Computed values

Mg2PbBiBr3 (space group P4/mmm)
functional: GGA-PBE
formation energy: -0.85 eV atom⁻¹

WReS4 (space group P-6m2, No. 187)
functional: rev-vdW-DF2
remark: doubtful: it includes the strain energy of another functional's geometry
formation energy: -0.66 eV atom⁻¹

TaPtS4 (space group P2/m)
functional: r²SCAN
remark: doubtful: it includes the strain energy of another functional's geometry
formation energy: -0.71 eV atom⁻¹

wurtzite CdTe (space group P63mc)
functional: LDA
formation energy: -0.28 eV atom⁻¹
lab value: CdTe (F-43m): formation enthalpy -92.5 kJ/mol (single crystal, 298 K)

Dy3CoAlS7 (space group P63, No. 173)
functional: GGA-PBE
formation energy: -1.85 eV atom⁻¹

CaNiIn4 (space group Cmcm, No. 63)
functional: GGA-PBE
formation energy: -0.30 eV atom⁻¹

Fe3Co2Cu7 (space group P-4m2, No. 115)
functional: MACE-MPA-0 (machine-learned potential)
formation energy: 0.15 eV atom⁻¹

rock-salt NaBr (space group Fm-3m)
functional: GGA-PBE
formation energy: -1.66 eV atom⁻¹
lab value: formation enthalpy -361.4 kJ/mol (B1, 298 K)